Calculated properties

Within B3LYP-D4/C-PCM, the aqueous cleavage of the Si-N bond of Si(CH3)2(NH2)-NHSiH3 (a cluster model of SiCN) by HO2⁻ (keeping its O-O bond) (3 further explicit waters, etchant at 1 mol/L, associative path) (remark: this method missed its lab check; ωB97M-V's Si-N barriers are far below those from measured etch rates) is found to have a ΔG at 25 °C from the lower to the upper of the two points defining the ωB97M-V barrier of 90.3 kJ/mol. B on Si's site next to C on N's site in Si2N2O (space group Cmc21) (charge -1, spin 1/2, about C1 symmetry, nucleus: Si with 1 O at 1.64 Å, 2 N at 1.73 to 1.74 Å and 1 C at 1.81 Å, 1.81 Å from the atom with the most spin) was studied in DD-PBE0 on HSE06 geometries (remark: the isotropic part lacks core polarization), where its ²⁹Si isotropic hyperfine coupling constant equals 41.6 MHz and its ²⁹Si anisotropic hyperfine parameter b (with A∥ = a + 2b) equals -2.04 MHz. Within DFT (r2SCAN), F in an interstitial position neighboring Li substituting for Ga in alpha-GaN (spin state with total moment 0 μB for defect charge +1 and 1 μB for defect charge 0) (remark: the same atoms are lower as another defect; the spin is unsure; may be a broken-symmetry spin state; one charge would lose its carrier to a band; such energies were too low in their lab check) is found to have a vertical emission energy for radiative electron capture at charge state +1 of 1.93 eV and an E_abs for hole photoemission to the valence band from q = +1 (vertical) of 0.43 eV. Within DFT (r2SCAN), cubic SrTiO3 (Pm-3m) doped with Sb on 3.7% of the Ti sites (6.2×10²⁰ cm⁻³) (regularly spaced neutral dopants, constrained to the pristine r2SCAN cell) (remark: not checked against measurements; forms that distort the whole host were lower) is found to have a mean linear eigenstrain of the cell of 0.114 %, a linear lattice strain per unit dopant concentration of 1.84 Å³ and a calculated change in E_g due only to the lattice strain from the dopants of -0.008 eV. Si substituting for vanadium in V2N (space group No. 162) (chemical potentials bounded by the elemental phases or spontaneous vacancy formation, competing compounds not considered) was studied in DFT (r2SCAN) (remark: not checked against measurements), where its Si impurity formation energy in the V-rich limit, referenced to bulk Si equals 2.73 eV and its Si impurity formation energy in the N-rich limit, referenced to bulk Si equals 1.09 eV. Within rev-vdW-DF2, the reaction Al(iPr-amd)Cl* → AlCl* + iPr-amd* on Al/Cu-terminated θ-CuAl2(101) (iPr-amd: N,N'-diisopropylacetamidinate) (remark: this method missed its lab check) is found to have an activation energy (E_a) relative to the adsorbed reactant state of 1.37 eV. Within PBEsol on HSE06 geometries, W substituting for Hf neighboring Lu substituting for Hf in monoclinic HfO2 (space group No. 14) (charge -1, spin 1, about C1 symmetry, nucleus: O with 1 W at 1.99 Å, 1 Hf at 2.03 Å and 1 Lu at 2.27 Å, 1.99 Å from the atom with the most spin) is found to have an a_iso(¹⁷O) of 1.25 MHz, a ¹⁷O anisotropic hfi parameter (A∥ − a)/2 of -2.55 MHz, an eQV_zz/h at the ¹⁷O nucleus of -2.36 MHz and an integrated spin magnetization in the atom's Voronoi volume of 0.070 electrons. Si on In's site next to a vacancy of In in CuAu-I ordered InGaAs2 (space group P-4m2) (In and Ga in alternate (001) planes (the real alloy is mostly random), charge -2, atom: Si with 4 As at 2.39 to 2.43 Å, part of the defect) was studied in PBEsol ΔSCF on r²SCAN geometries (remark: such values missed their lab check; one k-point can split like atoms by about 0.3 eV; the frozen core may make Si's shifts 10 to 20% too large), where its Si 2p binding energy minus that of silicon substituting for gallium in charge state +1 equals -0.83 eV. Cp adsorbed on Si-terminated HfSi(210) (axes b < c < a) was studied in RPBE//rev-vdW-DF2 (remark: the same calculation in rev-vdW-DF2 missed its lab check), where its formation energy referenced to gas-phase CH4 and H2 equals 5.88 eV. Within DD-PBE0, O interstitial in amorphous In-Ga-Zn-O (In:Ga:Zn = 1:3:2) (remark: a learned potential made the glass; not checked against measurements; it may sooner change its charge at some sites; a lower hop is often missed) is found to have a standard deviation over sites of the lowest single-hop barrier (charge -2, the spare oxide ion moves on) of 0.46 eV. Within a mean-field microkinetic model on RPBE//rev-vdW-DF2 (worse than guessing on published processes), the thermal ALD process for Mo5Si3 with MoF5 as the first precursor and Si3H8 as the second reactant on Si-terminated Mo5Si3(110) (doses: 10 Pa for 2 s then 100 Pa for 10 s, with 5 s purges) (remark: this model missed its lab check; growth from the precursor alone may be false; some by-products' volatility is assumed; saturation is unsure, as dense layers rebuild the surface; self-limited growth, off the film's composition; the amount may depend on the film's assumed reach) is found to have a net Mo atom uptake per ALD cycle at 400 °C of 0.20 atoms/nm² and a net Si atom uptake per ALD cycle at 400 °C of 0.39 atoms/nm². One impact of a neutral 50 eV Ar atom on bare Ge(100)-p(2×2) surface with asymmetric dimers (at normal incidence, aiming point 0.1 Å from the highest Ge atom, line of incidence 0.10 Å from surface Ge and 1.87 Å from Ge at a depth of 1.6 Å, substrate at 0 K, depths relative to the highest substrate atom, positive into the substrate) was studied in r²SCAN molecular dynamics (remark: the slab is thin for this impact; one trajectory, not a mean), where its instantaneous depth of the bombarding particle 0.8 fs into the trajectory equals -3.87 Å, its instantaneous depth of the bombarding particle 5 fs into the trajectory equals -3.22 Å, its instantaneous depth of the bombarding particle 9.2 fs into the trajectory equals -2.57 Å, its instantaneous depth of the bombarding particle 13.5 fs into the trajectory equals -1.92 Å, its instantaneous depth of the bombarding particle 18.2 fs into the trajectory equals -1.29 Å and its instantaneous depth of the bombarding particle 20.3 fs into the trajectory equals -1.13 Å. One impact of a neutral 25 eV F atom on bare TiN(100) (incident along the normal, on a line that passes 1.08 Å from N at the top and 1.12 Å from Ti 0.2 Å below the top, slab at 0 K, depths below the host's highest atom, negative above it) was studied in r²SCAN molecular dynamics (remark: one trajectory, not a mean), where its kinetic energy of the target slab 29.6 fs into the simulation equals 14.85 eV, its kinetic energy of the target slab 47.2 fs into the simulation equals 8.14 eV, its kinetic energy of the target slab 118.1 fs into the simulation equals 10.24 eV, its kinetic energy of the target slab 197.5 fs into the simulation equals 8.24 eV, its kinetic energy of the target slab 291.1 fs into the simulation equals 10.81 eV and its kinetic energy of the target slab 399.5 fs into the simulation equals 7.60 eV. a Si vacancy with added H near the interface of pseudomorphic Si0.75Ge0.25 on Si(001) (3.4 Å into the Si from interface 1) was studied in HISS (remark: one site in one model; the same calculation in HSE06 missed its lab check), where its defect transition level (0/-1) above E_V of Si0.75Ge0.25 equals 0.86 eV. Within r²SCAN with half a core hole, an O atom (neighbours Zn at 1.96 Å (which has 4 O), Zn at 1.97 Å (3 O), Zn at 2.05 Å (4 O), Zn at 2.09 Å (4 O); 2.95 Å from the defect) at an O vacancy (charge 0; the missing O was bonded to 2 Ga and 1 Zn; nearest metals Ga at 1.6 Å, Ga at 1.8 Å, Zn at 2.5 Å, Zn at 3.0 Å and Zn at 3.4 Å) in amorphous Ga-Zn oxide (Ga:Zn = 1:5) (1 eV broadening, energy scale calibrated to ZnO's measured peak) (remark: such values missed their lab check; a learned potential made the glass) is found to have an O K-edge onset energy (σ = 0.25 Mb) of 531.41 eV, a centroid energy of the O K-edge absorption spectrum between 528 and 548 eV of 538.90 eV, a X-ray absorption peak energy E_p (O K edge, 1st of 2 peaks) of 533.6 eV and a photon energy of O K-edge absorption peak 2 of 2 of 543.9 eV. Vacancy-mediated migration of Sb in TaN (space group No. 187) (substitutional on the Ta site, paired with V_Ta) was studied in DFT (r2SCAN), where its QTAIM charge of Sb in the ground-state configuration equals 1.06 e, its magnetic moment of Sb in the lowest-energy state equals 0.01 μ_B, its relaxation volume in the lowest-energy state equals 1.2 Å³ and its shortest Sb–N interatomic distance in the most stable configuration equals 2.20 Å.